Computed values

| formula | system | theory | remark | result |
|---|---|---|---|---|
| Ge(100)-(2×1) with one OH and one H per dimer, all OH on the same side of the dimer row | reaction O-H* + SiH3(NiPr2) → O-SiH3* + HNiPr2 (first ligand exchange), periodic surface cell, 1.28 nm² | RPBE//r2SCAN+rVV10 | r2SCAN+rVV10 missed its lab check on barriers; a higher saddle may lie on the way | energy barrier measured from the adsorbed state 0.56 eV; energy of the transition state above the separated reactants 0.99 eV |
| BF(a) + H(a) → HF(a) + B(a) on Rh(111) | - | rev-vdW-DF2 | - | d<sub>TS</sub>(B-F), breaking bond 1.69 angstrom; transition-state F–H distance for the bond being formed 1.03 angstrom; transition-state imaginary-mode wavenumber with immobile slab atoms, sign dropped 359 1/cm; net adsorbate charge at the transition state from Bader analysis 0.47 e; ΔE<sub>ZPE</sub>‡ for the forward reaction -0.02 eV |
| adsorbate-free W(110) | one impact of a neutral 25 eV Cl atom, incidence along the surface normal, impact parameter 0.87 Å with respect to first-layer W and 0.84 Å with respect to W at 2.1 Å depth, surface temperature 0 K, depth counted downward from the top host atom | r2SCAN molecular dynamics | one trajectory, not a mean | substrate kinetic energy E<sub>k</sub> at 31.5 fs 7.88 eV; substrate kinetic energy E<sub>k</sub> at 38.7 fs 8.21 eV; substrate kinetic energy E<sub>k</sub> at 45.4 fs 7.42 eV; substrate kinetic energy E<sub>k</sub> at 51.7 fs 5.88 eV; substrate kinetic energy E<sub>k</sub> at 58.2 fs 4.92 eV; substrate kinetic energy E<sub>k</sub> at 64.8 fs 4.80 eV |
| the gas-phase ion-pair formation e⁻ + SiCl2(OMe) → SiCl2⁻ + OCH3⁺ (rearranged) + e⁻ | - | ωB97M-V//ωB97X-D3(BJ) | not checked against measurements | thermodynamic threshold energy at 0 K 8.94 eV |